First-principles data

## α-cristobalite SiO2(101) with 4.9 single silanols per nm², loss peak (mostly the O-H stretch of weakly hydrogen-bonded OH bonded to Si; the lower in wavenumber of 2 such) in the infrared difference spectrum (after less before, reacting groups only, field normal to the surface, 20 cm-1 line width) of the step O-H* + Hf(MeCp)2Me(OMe) → O-Hf(MeCp)Me(OMe)* + MeCpH, 1.6 nm² cell
r2SCAN+rVV10 results
remark: not checked against measurements; the product may have lower forms
I_IR lost per cell (one line of equal height): 18 km/mol

## otherwise hydrogen-terminated Si(111) surface, loss peak (mostly the Si-H stretch of SiH bonded to three Si) in the infrared difference spectrum (after less before, reacting groups only, field normal to the surface, 20 cm-1 line width) of the step SiHCl3(g) → SiHCl2* + Cl* (at two neighbouring top atoms (bare Si and bare Si)), cell area 1.2 nm²
r2SCAN+rVV10 results
remark: not checked against measurements; the product may have lower forms
I_IR lost per cell (one line of equal height): 28 km/mol

## amorphous InGaZnO4 with 6.9 OH per nm², loss peak (mostly the O-H stretch of OH bonded to Ga) in the infrared difference spectrum (after less before, reacting groups only, field normal to the surface, 20 cm-1 line width) of the step O-H* + O-Si(SiCl3)Cl2* → (O)2Si(SiCl3)Cl* + HCl (earlier: Si2Cl6 binds at O-H and loses Cl as HCl; SiCl3 = trichlorosilyl), 1.2 nm² cell
r2SCAN+rVV10 results
remark: not checked against measurements; one small patch, and a learned potential made the glass; the product may have lower forms
I_IR lost per cell (one line of equal height): 3.8 km/mol

## bare (0001)-oriented Ru, loss peak (mostly the antisymmetric C-H stretch of CH3 bonded to C) in the infrared difference spectrum (after less before, reacting groups only, field normal to the surface, 20 cm-1 line width) of the step Et* + H* → C2H6 (earlier: C2H6 dissociates at a bond to H), cell area 1.0 nm²
r2SCAN+rVV10 results
remark: not checked against measurements; the product may have lower forms
I_IR lost per cell (one line of equal height): 3.2 km/mol